Simulation summary

HSE06 gives the (100) facet of La6Ag5Al [No. 65] (film thickness 7.9 Å) an E_vac − EF of 3.0 eV.
WC predicts that the (100) surface of AgCuAu2Sn2 [Immm] (6.0 Å film) has an E_vac − EF of 4.4 eV.
r2SCAN+SOC gives the (100) facet of Ca2Ag [No. 139] (film thickness 3.7 Å) an E_vac − EF of 3.3 eV.
LDA predicts that a (10-10) thin film of Y3PTe2 (thickness t ≈ 11 Å (ordered-cell indices), Se substitution at the outermost Te sites) has an E_vac − EF of 3.4 eV.